Calculated properties

When one Ta atom on free-standing monolayer 1H-MoS2 with O in place of one S of the upper face is calculated with rev-vdW-DF2 on r²SCAN+rVV10 geometries (remark: the same calculation in r2SCAN+rVV10 missed its lab check), the energy relative to the free atom (at the transition state for passing through) is -2.06 eV and the energy relative to an adatom on the pristine sheet (at the transition state for passing through) is 1.10 eV.
When one C atom on free-standing monolayer h-BN with a divacancy is calculated with HSE06-D3(BJ) on r²SCAN+rVV10 geometries (remark: r2SCAN+rVV10 missed the one such barrier measured; the top is a crossing of two spin states, not a saddle; partly strain, at r2SCAN+rVV10's lattice constant), the energy relative to the free atom (at the transition state for passing through) is -8.84 eV.
We ran rev-vdW-DF2 on r²SCAN+rVV10 geometries on one Mo atom on free-standing monolayer 1T-ZrS2 with one S vacancy in the upper face (remark: the same calculation in r2SCAN+rVV10 missed its lab check; the top is a crossing of two electronic states) and found that its energy relative to the free atom (at the transition state for passing through) is -2.39 eV and its energy relative to an adatom on the pristine sheet (at the transition state for passing through) is 2.22 eV.
When one Cu atom on suspended single-layer 1H-WS2 with two adjacent S2 double vacancies, each an empty column is calculated with r²SCAN+rVV10 (remark: this method missed its lab check), the energy relative to the free atom (at the transition state for passing through) is -1.55 eV, the energy relative to bulk Cu (at the transition state for passing through) is 2.59 eV and the energy relative to an adatom on the pristine sheet (at the transition state for passing through) is -0.10 eV.
We ran rev-vdW-DF2 on r²SCAN+rVV10 geometries on Cu adatom on porous free-standing graphene lacking one six-atom ring, the 6 dangling-bond edge atoms each capped by one F (remark: the same calculation in r2SCAN+rVV10 missed its lab check) and found that its energy relative to the free atom (at the transition state for passing through) is 0.64 eV and its energy relative to an adatom on the pristine sheet (at the transition state for passing through) is 1.02 eV.
When one Li atom on free-standing monolayer GaS with one S vacancy in the upper face is calculated with r²SCAN+rVV10 (remark: this method missed its lab check), the energy relative to the free atom (at the transition state for passing through) is -0.61 eV, the energy relative to bulk Li (at the transition state for passing through) is 1.01 eV and the energy relative to an adatom on the pristine sheet (at the transition state for passing through) is 0.58 eV.
When single Mo atom on free-standing ML 1T-HfSe2 with a top-bottom Se vacancy pair at the shortest possible separation is calculated with r²SCAN+rVV10 (remark: this method missed its lab check; may not be converged; includes a lasting relaxation of the sheet; the empty opening is metastable), the energy relative to the free atom (at the transition state for passing through) is -2.67 eV, the energy relative to bulk Mo (at the transition state for passing through) is 3.32 eV and the energy relative to an adatom on the pristine sheet (at the transition state for passing through) is 0.06 eV.
When Ta adatom on a free-standing 1T-ZrS2 monolayer containing a single top-layer S vacancy is calculated with HSE06+rVV10 on r²SCAN+rVV10 geometries (remark: the same calculation in r2SCAN+rVV10 missed its lab check; may not be converged), the energy relative to the free atom (at the transition state for passing through) is -3.92 eV and the energy relative to an adatom on the pristine sheet (at the transition state for passing through) is 1.76 eV.